Computed values

1. rhombohedral Ti4TaC5 (space group R-3m, #166), +1.5% biaxial strain in the (0001) plane: PBEsol V/N 10.4 Å3/atom